1. Rb2TeSe2 [Cmc21]: DFT-PBEsol effective mass of electrons 0.57 mₑ